Computed values

- InNbB2O6 (Pmn21): r2SCAN (remark: signs depend on the cell's orientation) frequency-doubling coefficient d31 5.13 pm/V, frequency-doubling coefficient d33 1.66 pm/V, frequency-doubling coefficient d32 -0.17 pm/V
- MgCd₃Te₄ (Amm2, no. 38): r2SCAN (remark: signs depend on the cell's orientation) frequency-doubling coefficient d31 45.4 pm/V, frequency-doubling coefficient d32 -43.1 pm/V, frequency-doubling coefficient d33 -1.14 pm/V
- lithium zinc orthogermanate (Pmn2₁, no. 31): r2SCAN (remark: signs depend on the cell's orientation) frequency-doubling coefficient d33 1.37 pm/V, frequency-doubling coefficient d32 -0.36 pm/V, frequency-doubling coefficient d31 -0.20 pm/V
- AgZn₂GaO₄ (I4̄2m, no. 121): r2SCAN (remark: signs depend on the cell's orientation) frequency-doubling coefficient d14 69.5 pm/V